According to r2SCAN with spin–orbit coupling, Cu2Al2TeSe3 (space group C2) has an intrinsic carrier density at 900 K of 9.5e+15 cm⁻³.

According to HSE06 with spin–orbit coupling, tetragonal silicon ditelluride (space group I-42d) has an intrinsic carrier density at 900 K of 1.3e+16 cm⁻³.